Formula, Case, Theory, Remark, ¹¹⁵In NQCC (C_Q) [MHz]
low-density non-crystalline InGaZnO4 (mass density 5.24 g/cm³), "In atom (bonded to 5 O at 2.09 to 2.20 Å), pristine, quenched model 5", HSE06 on r²SCAN geometries, "such values missed their lab check, which had only other elements; a learned potential made the glass", -237